We ran r2SCAN+rVV10 on the non-polar Pbcn phase of HfO2 with 12.5% of the cations replaced by Pr and 3.12% of the O sites vacant for charge compensation (0 GPa, Hf28Pr4O62 quasirandom supercell, single configuration) and found that its mean Bader net atomic charge on praseodymium is 2.22 e, its mean Bader net atomic charge on hafnium is 2.72 e and its mean Bader net atomic charge on oxygen is -1.37 e.